With PBE+D3(BJ), we obtain for ZnGeBr6 (space group R3) an electron effective mass of 0.55 m₀. Calculations on fcc nickel with DFT (PBEsol) yield a bulk modulus K of 233 GPa. Measurements on it find a bulk modulus of 188 GPa (fcc, 0 K). Calculations on a neutral S monovacancy (site 1 of 3) in TaWS3Se (space group P3m1, no. 156) (24-atom cell, chemical potentials of the pure elements) with SevenNet-l3i5 (machine-learned potential) (remark: doubtful: it includes the strain energy of another functional's geometry) yield an E_f of 2.8 eV. Calculations on the (11-20) face of CuPt-ordered Ga2PAs (d_slab = 5.9 Å) with PBEsol+D3(BJ) yield an E_vac − E_VBM of 5.1 eV. Calculations on w-boron nitride with HSEsol yield a calculated band gap of 6.4 eV. Experiment gives BN (hexagonal (α-BN), P63/mmc) a band gap of 6.0 eV (approximate). With DFT (LDA), we obtain for a Zn dopant on a Ga site (site 1 of 2) in gallium bismuth selenide Ga2BiSe4 (space group P4/nnc, no. 126) (1/8 substitution) (remark: doubtful: it includes the strain energy of another functional's geometry) an energy of substitution of 1.1 eV. Calculations on an I dopant on a Se site (site 2 of 5) in Hf3ZrSe5Te3 (space group Pm, no. 6) (1/10 substitution) with SevenNet-0+D3(BJ) (machine-learned potential) yield an energy of substitution of 0.0 eV. Calculations on the (010) face of β-zirconium monosilicide (d_slab = 9.9 Å) with DFT (LDA) yield a WF of 3.1 eV.